Computed values

Task: estimate the rev-vdW-DF2//r2SCAN+rVV10 result for the reaction C2H5* → C2H5(g) (desorption of a radical) at a surface Ga atom on otherwise clean GaAs(111)A 2×2 surface (a neighbouring As bears nothing, 1.66 nm² cell) (remark: not checked against measurements).
Answer: desorption energy 1.51 eV

Q: What does r2SCAN+rVV10 give for the reaction NH2* → NH2(g) (desorption of a radical) at a surface Si atom on 3C-SiC(001) (2×1), H-covered apart from the site (a neighbouring Si bears H, 1.52 nm² cell) (remark: not checked against measurements)?
A: The desorption energy is 4.13 eV.